KMo3S3 in P63/m, -1.5% biaxial strain in the (0001) plane
functional: PBE
computed band gap: 0.00 eV

CoNiSi2 in P4/mmm, -3.6% (100) biaxial strain, out-of-plane dimension fixed
functional: PBEsol
mean distance to the nearest neighbour: 2.338 Å
shortest distance from Co to its first shell of neighbours: 2.332 Å
longest distance from Co to its first shell of neighbours: 2.332 Å

ordered MnSe0.5Te0.5 in P-6m2, under biaxial strain of -1% in the (11-20) plane
functional: BLYP
net magnetic moment: 0.00 μB per atom

ordered AlP0.5As0.5 in R3m, uniaxial strain ∥ [0001]: +0.5%
functional: PBEsol
lowest optical phonon at the zone centre (negative if imaginary): 86.15 cm⁻¹
mean electronic relative permittivity: 8.947

InGaAl2Sb4 in Cm
functional: HSE06@PBE
computed smallest direct gap: 0.744 eV

cubic potassium hexabromorhenate(IV), under biaxial strain of +1% in the (111) plane
functional: MACE-MPA-0 (machine-learned potential)
remark: not the ground state
energy relative to the unstrained cell: 0.394 meV/atom
mean in-plane stress, positive in tension: 0.179 GPa

ScIrPd in Imma
functional: MACE-MPA-0 (machine-learned potential)
bulk modulus: 156 GPa

defect chalcopyrite cadmium gallium sulfide, uniaxial strain ∥ [100]: -1.5%
functional: PBEsol
energy relative to the unstrained cell: 0.634 meV/atom
uniaxial stress, positive in tension: -0.549 GPa